First-principles data

We ran r²SCAN ΔSCF on HSE06 geometries on an Al atom (bonded to 6 O at 1.86 to 2.15 Å; 3.0 Å into the amorphous Al2O3 from the interface) in a stack of Al₂O₃/In₀.₅Ga₀.₅As(001) stack (As-terminated substrate) (remark: atoms' shifts narrowly missed their lab check; one small model of the interface; the alloy is an ordered stand-in; the frozen core made Al's shifts 12% off in test molecules) and found that its Al 2p chemical shift from the average binding energy in the bulk-like region of the amorphous Al₂O₃ is -0.17 eV. When an O atom (bonded to 2 Si at 1.63 to 1.65 Å with an angle of 132°; 3.4 Å from the defect's centre; 1.7 Å into the amorphous SiO2 from the interface) at an O vacancy (charge 0; 0.3 Å into the Si from the interface) in a stack of SiO2 on Si(001) under 1.5% biaxial tension is calculated with PBEsol ΔSCF on HSE06 geometries (remark: atoms' shifts narrowly missed their lab check; one small model of the interface), the O 1s core-level shift relative to the same atom in the defect-free structure is 0.02 eV, the O 1s ΔBE, initial-state part (with defect minus without, same atom) is 0.05 eV and the final-state contribution to the O 1s core-level shift relative to the same atom without the defect is -0.03 eV. We ran transition-state theory on r²SCAN+rVV10 on the etch step Cl2(g) → Cl (on 1 O) + Cl (on 1 Ti) (Cl2 breaking its Cl-Cl bond) on adsorbate-free anatase TiO₂(101) (1.16 nm² cell) (remark: not checked against measurements) and found that its log10 of the reaction rate per free site (s⁻¹) from the gas at 1 Torr and 25 °C is -3.7, its log10 of the reaction rate per free site (s⁻¹) from the gas at 1 Torr and 250 °C is -1.1, its log10 of the reaction rate per free site (s⁻¹) from the gas at 1 Torr and 600 °C is 0.4, its log10 of the surface reaction rate constant in s⁻¹ at 25 °C, from the adsorbed state is -0.9, its log10 of the surface reaction rate constant in s⁻¹ at 250 °C, from the adsorbed state is 4.6 and its log10 of the surface reaction rate constant in s⁻¹ at 600 °C, from the adsorbed state is 7.5. When polar orthorhombic (Pca21) HfO2 ((001) film at +3% biaxial strain, single domain, axis 1 the long one and 3 along the polarization as counted from fluorite) is calculated with r2SCAN (remark: not checked against measurements), the elastic stiffness constant C44 is 87 GPa, the elastic stiffness constant C55 is 39 GPa and the elastic stiffness constant C66 is 89 GPa. We ran transition-state theory on r²SCAN+rVV10 on the etch step (*O)SiF3 + CF4(g) → *OCF3 + SiF4(g) (CF4 breaking the last Si-O back bond; once the site has reacted with 2 HF) on α-cristobalite SiO₂(101) surface with 4.9 single silanols/nm² (1.63 nm² cell) (remark: this method missed its lab check on barriers) and found that its log10 of the reaction rate per free site in s⁻¹ from the gas phase at 1 Torr and 25 °C is -46.0, its log10 of the reaction rate per free site in s⁻¹ from the gas phase at 1 Torr and 250 °C is -26.2, its log10 of the reaction rate per free site in s⁻¹ from the gas phase at 1 Torr and 600 °C is -15.5, its log10 k (k in s⁻¹, reaction from the adsorbed state, 25 °C) is -39.2, its log10 k (k in s⁻¹, reaction from the adsorbed state, 250 °C) is -18.1 and its log10 k (k in s⁻¹, reaction from the adsorbed state, 600 °C) is -6.8. When A15 Nb₃Ga (Pm3̄n) (r2SCAN structure) is calculated with r²SCAN + Boltzmann transport with a constant relaxation time (remark: this method missed its lab check on Hall coefficients for a constant mean free path; the lattice has imaginary phonons at 295 K in one or more functionals; the mean Hall coefficient's sign depends on the scattering that is assumed), the ordinary Hall coefficient R_0 in the weak-field limit at 295 K (negative for electron-like carriers) is 0.733 ×10⁻¹⁰ m³/C. When the gas-phase dissociation GeH3(NMe2) → GeH2(NMe2) + H is calculated with ωB97M-V//ωB97X-D3(BJ) (remark: not checked against measurements), the ΔE_diss(0 K) is 3.33 eV. When the initial uptake of MoCl5 after the inhibitor bis(dimethylamino)dimethylsilane (100 Pa; a layer with a one-molecule gap in each cell wherever it stays, which leaves SiOCH with none) on bare Mo(110) versus methylated amorphous SiO2 (a model of SiOCH), with 2.8 Si-CH3 and 1.4 OH per nm² (precursor at 10 Pa) is calculated with transition-state theory on rev-vdW-DF2//r²SCAN+rVV10 (no better than guessing on published processes) (remark: this method missed its lab check on sticking probabilities; first steps on ideal surfaces, not a film's selectivity; one patch of a glass that a learned potential made; the slab may have a lower form; this approach missed its lab check on selectivity; uptake on Mo(110) is rough), the log10 of the ratio of the uptake rate on Mo(110) to that on SiOCH at 250 °C is 4.2, the log10 of the ratio of the uptake rate on Mo(110) to that on SiOCH at 400 °C is 4.3 and the log10 of the ratio of the uptake rate on Mo(110) to that on SiOCH at 550 °C is 4.4. We ran PBEsol ΔSCF on r²SCAN+rVV10 geometries on a surface Ru atom (bonded to O and 9 Ru, and to F of the adsorbate; 1.1 Å below the adsorbate-free surface's top heavy atom) beside intact adsorbed MoF6 on O(2×2)/Ru(0001) surface with hcp-site O at 1/4 ML coverage (coverage 0.99 per nm²) (remark: its lab check passed, but had no case like this; partly dissociated, with a bond stretched by over 18%) and found that its Ru 3d5/2 core-electron binding energy (CEBE) from E_F on a scale anchored to one measured line is 280.24 eV and its Ru 3d5/2 BE shift from the substrate signal is 0.25 eV. When the splitting of a free GeH₂(AsH₃) molecule into neutral GeH(AsH₃) and H fragments is calculated with r²SCAN-D4//ωB97X-D3(BJ) (remark: not checked against measurements), the ΔE_diss(0 K) is 2.84 eV. When the F-for-O substitution in amorphous In-Ga oxide with 2 In to every 1 Ga (at an O site originally bonded to Ga at 1.85 Å, Ga at 1.87 Å, In at 2.30 Å, Fermi level at the conduction band minimum, against ½F2 and ½O2) is calculated with HISS (remark: a learned potential made the glass; not checked against measurements; one site in one model; may include the glass's own relaxation), the E_form, charge state +1 is -0.81 eV and the E_form, charge state -1 is 1.33 eV. When the splitting of a free SnCl₂Br₂ molecule into neutral SnCl₂Br and Br fragments is calculated with PBE0-D3(BJ)//ωB97X-D3(BJ) (remark: not checked against measurements), the ΔE_diss(0 K) is 2.95 eV.